optB88-vdW//rev-vdW-DF2 run on CO2 adsorbed on Si-terminated ZrSi2(021) (axes c < a < b) (remark: the same calculation in rev-vdW-DF2 missed its lab check on binding energies) finished: ΔG of adsorption at 200 °C and a pressure of 10 Pa, harmonic adsorbate model = 0.39 eV, ΔG of adsorption at 300 °C and a pressure of 10 Pa, harmonic adsorbate model = 0.64 eV, ΔG of adsorption at 400 °C and a pressure of 10 Pa, harmonic adsorbate model = 0.89 eV
optB88-vdW//rev-vdW-DF2 run on (CH3)3CNH2 adsorbed on Al-terminated Al3Ta(110) (remark: the same calculation in rev-vdW-DF2 missed its lab check on binding energies) finished: ΔG of adsorption at 200 °C and a pressure of 10 Pa, harmonic adsorbate model = 0.10 eV, ΔG of adsorption at 300 °C and a pressure of 10 Pa, harmonic adsorbate model = 0.37 eV, ΔG of adsorption at 400 °C and a pressure of 10 Pa, harmonic adsorbate model = 0.62 eV
ωB97M-V without VV10//ωB97X-D3(BJ) run on gaseous Pt(PF3), name: (trifluorophosphine)platinum (remark: not checked against measurements) finished: static electronic polarizability (αxx + αyy + αzz)/3 = 8.72 Å3
ωB97M-V/SMD//B3LYP-D4 run on aqueous cleavage of the B-O bond of [B(OH)F2-OSiH3]⁻ (a cluster model of borosilicate glass) by H3PO4, 3 additional explicit water molecules, 1 M etchant, dissociative pathway (remark: this method missed its lab check; no saddle was found, so a constrained structure stands in for it) finished: free energy of the second transition state (formation of the B–O bond) relative to the isolated reactants at 25 °C = 60.5 kJ mol⁻¹
PBEsol run on wurtzite GaN with Gd on 33.3% of the cation sites, (0001) film at -1% biaxial strain, one quasi-random Ga32Gd16N48 cell (remark: not checked against measurements) finished: cell length a = 3.371 Å, c lattice parameter = 5.403 Å
r2SCAN-D4//ωB97X-D3(BJ) run on Cl⁺ fragment ion production via e⁻ + CH2Cl2 → CH2Cl + Cl⁺ + 2e⁻ in the gas phase finished: Eth (thermochemical, 0 K) = 16.21 eV
HSE06 run on indium gallium zinc oxide [P2/m, No. 10], Al substitutional on Ga neighboring a N substitutional on O (Al_Ga–N_O), chemically ordered cations, lowest-energy relaxed structure in each charge state (remark: the pair may not be bound; the supercell may bias an open shell's anisotropy; its two charges lie on unlike sites or axes; not checked against measurements) finished: thermodynamic transition level ε(0/-1) relative to the valence band maximum at a hydrostatic volumetric strain of -1.5% = 2.252 eV, thermodynamic transition level ε(0/-1) relative to the valence band maximum at a hydrostatic volumetric strain of +1.5% = 2.277 eV, thermodynamic transition level ε(0/-1) relative to the valence band maximum under -2% biaxial strain in the (001) plane = 2.320 eV, thermodynamic transition level ε(0/-1) relative to the valence band maximum under +2% biaxial strain in the (001) plane = 2.192 eV, defect level E(0/-1) − Ev, uniaxially stressed along [100] to -1% strain = 2.268 eV, defect level E(0/-1) − Ev, uniaxially stressed along [100] to +1% strain = 2.263 eV
HSE06-D3(BJ)//r2SCAN+rVV10 run on α-AlF3 (01-12) surface with one additional AlF3 unit on it, reaction Al* + 3 F* + Ga(NMe2)3(g) → AlF2(NMe2)(g) + GaF(NMe2)2(g) at the added Al atom (originally bonded to 5 F), 1.92 nm² supercell (remark: r2SCAN+rVV10 missed its lab check on which materials etch) finished: net reaction energy per atom removed = 3.34 eV
ωB97X-D3(BJ) run on gaseous SiMe3(OEt)⁺, doublet, cation of: ethoxytrimethylsilane finished: highest Hirshfeld spin population among the methyl ligands = 0.63, spin population on the ethoxido ligand from Hirshfeld analysis = 0.15
HSE06-D3(BJ)//r2SCAN+rVV10 run on otherwise H-passivated Ge(001)-2×1 surface, reaction SiHCl3(g) → SiHCl2* + Cl* (dissociative adsorption) at the two atoms of one dimer (bare Ge and bare Ge), 2.56 nm² supercell (remark: r2SCAN+rVV10 missed its lab check on barriers) finished: activation barrier from the adsorbed state = 0.35 eV, apparent activation energy (TS relative to the separated reactants) = -0.16 eV, backward reaction barrier = 1.70 eV, ΔE‡_overall, largest rise from any state to a subsequent one = 0.35 eV
CCSD(T)//PBE0-D3(BJ) run on gas-phase reaction Ta(NtBu)(NMe2)3 + HF → Ta(NtBu)F(NMe2)2 + HNMe2 (remark: not checked against measurements) finished: enthalpy of reaction at 298 K = -83.9 kJ mol⁻¹
PBEsol run on Mg_6 cluster on the clean α-Al2O3(0001) surface, minimum-energy configuration found, non-reacted with the surface (remark: the same calculation in r2SCAN+rVV10 missed its lab check; the flat form isn't level) finished: Eb = [n E_adatom/slab − E_cluster/slab − (n − 1) E_slab]/n = 0.38 eV, detachment energy of one atom to an isolated adatom = 0.25 eV, energy per atom relative to the bulk metal = 0.04 eV, binding energy per atom relative to free atoms (positive = bound) = 1.67 eV, splitting energy into 4-atom + 2-atom adsorbed clusters = 1.03 eV, splitting energy into 3-atom + 3-atom adsorbed clusters = -0.24 eV
rev-vdW-DF2//PBE0-D3(BJ) run on gas-phase reaction CH3CH2CH2CH3 → CH3CH2CH2 + CH3 (remark: not checked against measurements) finished: enthalpy of reaction at 298 K = 366.7 kJ mol⁻¹
r2SCAN on r2SCAN+rVV10 geometries run on AlN(10-10) with coadsorbed NH2 and H, one on each first-layer Al and N atom, respectively, surface N atom (bonded to H and Al, and to Hf of the adsorbate; 0.1 Å above the adsorbate-free surface's top heavy atom) beside the adsorbed product of the step N-H* + N-Hf(NH2)3* → (N)2Hf(NH2)2* + NH3 (earlier: HfCl4 binds at N-H and loses Cl as HCl, then NH3 replaces the grafted group's Cl with NH2, releasing HCl (three times)), adsorbed at a surface density of 1.08 × 10¹⁴ per cm² (remark: the product may have lower forms) finished: ground-state QTAIM charge of N = -1.73 e, Bader atomic charge q(N) in the core-hole final state, hole charge counted = -1.41 e
r2SCAN+rVV10 run on m-HfO2(001) with 7.6 bridging OH nm⁻², after Br substitution of 7.6 OH nm⁻², 1.05 nm² supercell (remark: from a provisional projection) finished: initial-state average ICOHP of the back bonds to O left unbroken, for surface Hf that gains 1 added Br neighbors = -4.33 eV, ⟨ICOHP⟩ of intact Hf–O backbonds, after modification, surface Hf with 1 added Br = -5.32 eV
RPBE//r2SCAN+rVV10 run on 4H-SiC(000-1) that is otherwise covered with H, reaction SiCl4(g) → SiCl3* + Cl* (dissociative adsorption) at two neighbouring top atoms (bare C and bare C), 0.98 nm² supercell (remark: not checked against measurements) finished: adsorption energy before reaction, E(adsorbed) − E(separated) = 0.23 eV, product energy referenced to the separated reactants = -1.22 eV
r2SCAN run on B-substituted wurtzite AlN (8.33% cation-site substitution), biaxially strained (0%) (0001) film, single Al44B4N48 SQS, coherent polarization reversal through the layered hexagonal phase finished: spontaneous polarization Ps (half the switched charge along c) = 138.6 μC/cm²
transition-state theory on HSE06-D3(BJ)//r2SCAN+rVV10 run on amorphous Ta2O5 with 4.7 OH per nm², reaction O-H* + Ru(acac)3 → O-Ru(acac)2* + Hacac (Ru(acac)3 = tris(acetylacetonato)ruthenium), 1.27 nm² cell, gas at 10 Pa (remark: r2SCAN+rVV10 missed its lab check on sticking probabilities; crowded by its periodic images; one patch of a glass that a learned potential made; the slab has a lower form) finished: Arrhenius activation energy referenced to the adsorbed state at 250 °C = 1.76 eV, common logarithm of the forward reaction rate coefficient (per second, from the adsorbed state) at 250 °C = -3.3, log10 of the backward rate constant (s⁻¹) at 250 °C = -0.1, base-10 logarithm of the reactive sticking coefficient, 250 °C = -5.7
r2SCAN+rVV10 run on freestanding (100)-oriented Hf0.5Zr0.5O2 thin film 6 cation layers thick, cut from the ferroelectric orthorhombic Pca2_1 phase, polar axis along c, alternating Hf and Zr planes, 2 HCl adsorbed per 26 Å² surface cell on each side (remark: not checked against measurements) finished: mean bond length in cation plane 1 from the P+ surface = 2.174 Å, mean bond length in cation plane 2 from the P+ surface = 2.133 Å, mean bond length in cation plane 3 from the P+ surface = 2.136 Å, mean bond length in cation plane 4 from the P+ surface = 2.136 Å, mean bond length in cation plane 5 from the P+ surface = 2.134 Å, mean bond length in cation plane 6 from the P+ surface = 2.178 Å
r2SCAN run on In/Y co-substituted wurtzite AlN with cation-site fractions of 8.33% In and 8.33% Y, fully relaxed, single Al40In4Y4N48 SQS, single domain (remark: not checked against measurements) finished: 33 component of the piezoelectric stress tensor e = 1.50 C m⁻², 31 component of the piezoelectric stress tensor e = -0.61 C m⁻², 15 component of the piezoelectric stress tensor e = -0.36 C m⁻², thin-film piezoelectric stress constant e31,f (clamped) = -1.11 C m⁻²
PBEsol run on nonpolar Pbcn phase of HfO2 with 6.25% of the cations replaced by Al, 3.12% by Ce and 1.56% of the O atoms removed for charge neutrality, stress-free, Hf29Al2CeO63 SQS supercell, one configuration (remark: not checked against measurements) finished: relative energy with respect to the ferroelectric Pca2_1 phase = 51.3 meV per formula unit
ωB97M-V//ωB97X-D3(BJ) run on SnClBr⁺ → SnCl⁺ + Br (gas phase) (remark: not checked against measurements) finished: D(0 K) = 0.74 eV
optB88-vdW//rev-vdW-DF2 run on decomposition of adsorbed Rh(acac)3 to adsorbed Rh(acac)2 and adsorbed acetylacetonate on the rhodium (111) surface precovered with 5.1 oxygen atoms per square nanometer, 1.57 nm² cell, acac: acetylacetonate (remark: the same calculation in rev-vdW-DF2 missed its lab check on clean surfaces' barriers; any barrier to entering the layer is left out; DFT didn't follow the whole path) finished: transition-state energy referenced to the vapor-phase reactant = -0.68 eV
r2SCAN on r2SCAN+rVV10 geometries run on Si-rich hydrogenated amorphous silicon nitride (a-SiN:H, 13 at.% H, Si52N56H16 supercell), reaction Si-Si + HF → Si-F + H-Si of one molecule with one Si-Si bond, at one representative 2.34 Å bond, attacked Si coordinated to 3 N and 1 Si, leaving Si coordinated to 3 N and 1 Si at 94°, 101° and 129° to that bond (remark: the same calculation in r2SCAN+rVV10 missed its lab check on reaction energies; the glass is a bond-switching model; other bonds change too) finished: energy of the product minus that of the free molecule plus the empty glass = -0.41 eV
HSE06 run on H interstitial at the SiO2/Si0.75Ge0.25(001) interface (Si0.75Ge0.25 strained to Si), interface 1, 8.3 Å into the Si0.75Ge0.25, charge-dependent bonding: 1 Ge + 1 Si (q = +1), 1 Si (q = -1) (remark: one site in one model; this method missed its lab check) finished: effective electron correlation energy, U_eff, of the defect in charge state 0 = -0.41 eV
ωB97M-V//PBE0-D3(BJ) run on gas-phase reaction V(OSiMe3)4 → V(OSiMe3)3 + OSiMe3 (remark: not checked against measurements) finished: bond dissociation enthalpy at 298 K = 394.7 kJ mol⁻¹, Gibbs free energy of reaction at 298 K and 1 bar = 328 kJ mol⁻¹, Gibbs free energy of reaction at 500 K and 1 bar = 280 kJ mol⁻¹, Gibbs free energy of reaction at 700 K and 1 bar = 233 kJ mol⁻¹
B2GP-PLYP-D3(BJ)//ωB97X-D3(BJ) run on gaseous AsCl2(SH), name: dichloro(sulfanyl)arsine (remark: not checked against measurements) finished: IE_v = 10.00 eV, ionization energy (adiabatic) = 9.65 eV, adiabatic EA = 1.84 eV, anion vertical electron detachment energy (VEDE) = 3.33 eV
optB88-vdW//rev-vdW-DF2 run on TiBr4 on Si-terminated C54 TiSi2(111) with a preadsorbed chlorine density of 10.3 × 10¹⁴ atoms/cm², supercell area of 1.36 nm² (remark: the same calculation in rev-vdW-DF2 missed its lab check on clean surfaces; the surface itself rearranges; the layer rearranges into a lower form than its reference; it may split as it lands; the layer has a lower arrangement that the search missed; may include a further rebuilding of the surface) finished: adsorption energy (negative values indicate binding) = -0.56 eV
transition-state theory on r2SCAN+rVV10 run on amorphous SiO2 with 4.1 OH/nm², reaction O-H* + HfCp2Cl2 → O-Hf(C5H5)Cl2* + CpH (HfCp2Cl2 = dichlorobis(cyclopentadienyl)hafnium) at a full inhibitor layer of bis(dimethylamino)dimethylsilane (bound by SiMe2(NMe2)2 + H* → SiC4H12N* + C2H7N; 2.1 per nm²), less one molecule per cell,, 10 Pa gas pressure, 1.45 nm² cell (remark: not checked against measurements; one patch of a glass that a learned potential made; the reference layer relaxed to a lower form; the slab has a lower form; with estimated vibrations) finished: base-10 logarithm of the per-site net rate in s⁻¹ at 150 °C, assuming no competing reactions = -8.8, base-10 logarithm of the per-site net rate in s⁻¹ at 250 °C, assuming no competing reactions = -7.4, base-10 logarithm of the per-site net rate in s⁻¹ at 350 °C, assuming no competing reactions = -6.5
RPBE run on Sb on a Si site at the Σ5 (210)[001] symmetric tilt grain boundary of CaF2-type NiSi2, solute coverage of one atom per 1.30 nm² (remark: not checked against measurements) finished: segregation energy at the most stable site, relative to a substitutional site in bulk NiSi2 (negative = favorable segregation) = -1.29 eV
CCSD(T)//ωB97X-D3(BJ) run on gas-phase dissociative electron attachment e⁻ + 1-C4H8 → CH2CHCH2CH2⁻ + H, parent molecule: 1-butene (remark: not checked against measurements) finished: Eth (thermochemical, 0 K) = 4.16 eV
r2SCAN + spin-orbit coupling + Boltzmann transport with a constant mean free path run on YRu4Sn6 [I-42m, No. 121], DFT-r2SCAN optimised crystal structure (remark: the same calculation in r2SCAN missed its lab check) finished: ordinary Hall effect (OHE) coefficient in a weak a-axis magnetic field at 295 K (negative for electrons) = 4.15 ×10⁻¹⁰ m³/C, ordinary Hall resistivity per unit field ρH/B at 295 K for weak B along c (negative for electron-like conduction) = 10.7 ×10⁻¹⁰ m³/C, direction-averaged ordinary low-field Hall coefficient RH at 295 K (negative for electrons) = 6.33 ×10⁻¹⁰ m³/C